| compound | space group | system | theory | remark | result |
|---|---|---|---|---|---|
| D03 YMg₃ | - | - | HSE06 hybrid DFT | - | DOS within ~0.2 eV of EF 0.413 states/eV per atom; average vF 7.191 10⁵ m/s |
| Si₃Te₄ | R3̄m | - | HSE03 | doubtful | DOS within ~0.2 eV of EF 0.416 states/eV per atom |
| Hf2AuC | R3m | on the lattice of Nb2AuC | r2SCAN meta-GGA | - | DOS within ~0.2 eV of EF 0.792 states/eV per atom; average vF 3.221 10⁵ m/s; polarization-averaged intraband plasma energy 4.830 eV; ab-plane unscreened plasma frequency 5.511 eV; ωp ∥ c 3.039 eV; product of resistivity and electron mean free path, averaged over directions 9.331 10⁻¹⁶ Ω m² |
| fluorite-type PtAl2 | Fm-3m | - | r²SCAN+SOC | - | DOS within ~0.2 eV of EF 0.380 states/eV per atom |
| InCuTi | P6₃/mmc | - | HSE06 hybrid DFT | - | DOS within ~0.2 eV of EF 0.615 states/eV per atom; Hill-averaged shear modulus GH 59.13 GPa; Young's modulus (Voigt–Reuss–Hill average) 151.1 GPa; C11 208.6 GPa; C12 90.43 GPa; C13 59.16 GPa |
| YZr2N3 | I4/mmm | -0.5% biaxial strain in the (001) plane | r2SCAN meta-GGA | - | DOS within ~0.2 eV of EF 0.256 states/eV per atom; energy relative to the unstrained structure 1.102 meV atom⁻¹; mean in-plane normal stress in the tension-positive convention -2.728 GPa |
| rock-salt tantalum monocarbide | - | uniaxial ε_[111] = +3%, ε⊥ = 0 | DFT (PBEsol) | - | DOS within ~0.2 eV of EF 0.320 states/eV per atom; average vF 9.304 10⁵ m/s; energy relative to the unstrained structure 16.64 meV atom⁻¹; uniaxial stress (tension positive) 16.21 GPa |
| Al₃Au₅ | Cmmm | - | optB86b-vdW | - | DOS within ~0.2 eV of EF 0.239 states/eV per atom |
| NbMo₂ZrN₄ | P4/mmm | - | HSE06 hybrid DFT | - | DOS within ~0.2 eV of EF 0.482 states/eV per atom |
| AlMo₃W₃Ta | R3 | - | r2SCAN meta-GGA | - | DOS within ~0.2 eV of EF 0.754 states/eV per atom |
| Cu₂AgBa₂ | R3̄m | - | r²SCAN+SOC | doubtful | DOS within ~0.2 eV of EF 0.623 states/eV per atom |
| Ti6AlSb2 | P-62m | on the lattice of Ti6SnSb2 | DFT (PBEsol) | - | DOS within ~0.2 eV of EF 0.504 states/eV per atom |